We ran r2SCAN on Mn6PtInN2 (Fm-3m, No. 225) and found that its density is 8.55 g/cm³, its energy above competing phases is 17 meV/atom, its cohesive energy is 4.18 eV/atom and its states at Fermi level is 0.30 per eV per atom.
We ran r2SCAN on Re2RuB2 (P63/mmc, No. 194) (no spin) and found that its shear modulus is 196 GPa and its Young's modulus is 498 GPa.
When Sr2SiSe4 (Ama2, No. 40) is calculated with r2SCAN, the electronic permittivity by r2SCAN is 5.10.
We ran HSEsol on beryllium selenide (BeSe) (P63mc, No. 186) and found that its magnetic moment is 0.00 μB/atom.
When Fr2PdCl4 (I4/mmm) is calculated with HSE06 with spin-orbit coupling, the calculated band gap is 3.47 eV.
We ran r2SCAN on Fe3RhB2 (Fmm2, No. 42) and found that its formation energy is -0.23 eV/atom.
When CoMnF6 (C2, No. 5) is calculated with r2SCAN+U, the calculated least direct gap is 1.17 eV.
When Cu2ZnO3 (I-4m2) is calculated with PBEsol, the width of the frontier d band is 1.59 eV, the strongest hopping in the frontier d bands is 0.162 eV, the dimensions in which the strong hoppings join the ions is 2 and the spread of the frontier d orbitals' levels is 0.00 eV.
When U10Si9 (C2/m) is calculated with r2SCAN, the volume is 18.3 Å³/atom.
We ran r2SCAN+rVV10 on Li2MoS4 (I-42m) and found that its formation energy is -0.91 eV/atom.
When LiBaAs (P-6m2) is calculated with G₀W₀@r2SCAN (with r2SCAN's spin-orbit coupling added), the calculated least direct gap by G0W0 with spin-orbit coupling is 1.41 eV and the calculated excess of the least direct gap over the band gap by G0W0 with spin-orbit coupling is 0.00 eV.
When Rb3TiS3Br (P63, No. 173) is calculated with r2SCAN+rVV10, the density is 3.23 g/cm³, the energy above competing phases is 83 meV/atom and the cohesive energy is 3.89 eV/atom.
When Mn3Fe2RuAs3 (Amm2, No. 38) is calculated with PBE, the magnetic moment is 1.41 μB/atom.
We ran r2SCAN on CuCdPd2O4 (P42/mmc, No. 131) and found that its calculated band gap is 0.00 eV.
When K2ZnI4 (P21) is calculated with HSE06, the calculated least direct gap is 4.31 eV.
When Li2CdZnSb2 (I-42d) is calculated with HSE06, the calculated least direct gap is 1.30 eV.
We ran r2SCAN+rVV10 on Cs2LuReH6 (Fm-3m) and found that its density is 7.42 g/cm³, its energy above competing phases is 486 meV/atom and its cohesive energy is 2.73 eV/atom.
We ran r2SCAN+rVV10 on SiF (P-3m1) and found that its bulk modulus is 27 GPa.
We ran r2SCAN on MgIn2Zr2S8 (Imm2, No. 44) and found that its calculated least direct gap is 1.75 eV.
When NiBeSi (Pnma) is calculated with r2SCAN, the density is 4.23 g/cm³, the cohesive energy is 4.66 eV/atom and the states at Fermi level is 0.236 per eV per atom.
When LiNiF4 (C2/m, No. 12) is calculated with r2SCAN+U, the formation energy is -2.34 eV/atom.
In experiments on GeF4 (I-43m), the density is 3.148 g/cm³ (solid). When tetrafluorogermane (GeF4) (I-43m, No. 217) is calculated with r2SCAN+D4, the density is 3.28 g/cm³.
We ran r2SCAN on LaIrSi3 (I4mm, No. 107) and found that its density is 7.60 g/cm³, its energy above competing phases is -60 meV/atom, its cohesive energy is 5.91 eV/atom and its states at Fermi level is 0.31 per eV per atom.
We ran r2SCAN on MnFe3B (Pmmn, No. 59) and found that its formation energy is -0.17 eV/atom.